Computed values

ordered Hf0.5Ti0.5Te0.5SSe0.5 (#1)
functional: r2SCAN+D3(BJ)
energy of mixing from HfTiS3Se and HfTiTe3Se in the Cm structure: 27.60 meV/atom